{"formula": "TaPt2Ni", "sg": "I-4m2", "xc": "r2SCAN", "electrical resistivity at 300 K [uOhm cm]": 11.7}